Computed values

single Ru adatom on monolayer MoSe2; PBEsol (remark: the same calculation in r2SCAN+rVV10 missed its lab check on barriers); adatom migration barrier for hopping in the most favourable direction: 1.174 eV
chromium adatom on platinum (111); r²SCAN+rVV10 (remark: this method missed its lab check on barriers); adatom migration barrier for hopping in the most favourable direction: 0.148 eV
single Ni adatom on bare CoSi2(111), ending in a Si-Co-Si trilayer; r²SCAN+rVV10 (remark: this method missed its lab check on barriers); adatom migration barrier for hopping in the most favourable direction: 1.882 eV
lone Mn adatom on 3% biaxially compressed Cu(100); RPBE (remark: not checked against measurements); adatom migration barrier for hopping in the most favourable direction: 0.377 eV